Simulation summary

Task: estimate the HSE result for Ag3PbF6 in Cmmm.
Answer: calculated minimum direct band gap 1.23 eV

Task: estimate the HSEsol, of the electrons alone, at long wavelengths result for BeZnSe₂ in I4̄2d.
Answer: optical birefringence 0.028 and refraction index 2.433

Task: estimate the r²SCAN result for eta-carbide Mn₃Mo₃C.
Answer: G 125 GPa and modulus of elasticity 305 GPa

Q: What does r2SCAN+U give for monoclinic MnCuO₂?
A: The Λ50 (r2SCAN+U phonon BTE, 300 K) is 72.1 nm, the 4-phonon to total scattering rate ratio τ_4ph⁻¹/τ_tot⁻¹ for heat-carrying modes (phonon BTE, r2SCAN+U, 300 K) is 13.0 % and the κL/κL,bulk for 50 nm grains at 300 K (r2SCAN+U) is 43.2 %.

Q: What does r²SCAN give for PbZrO4 in P2/c?
A: The crystal density is 7.62 g/cm³, the E_compound − E_competing phases is 35 meV atom⁻¹ and the crystal binding energy relative to isolated atoms is 5.60 eV per atom.

Task: estimate the r2SCANh result for In₂SiSe in I4̄2d.
Answer: atomic volume 29 Å³ per atom

Task: estimate the r2SCAN+U result for Rh₂Mn₂MgO₈ in Imm2 (remark: the magnetic order is undecided).
Answer: magnetization M 0.0 μB per atom

Task: estimate the HSE result for Pt₂CsS₃ in R3̄m.
Answer: calculated band gap Eg 2.2 eV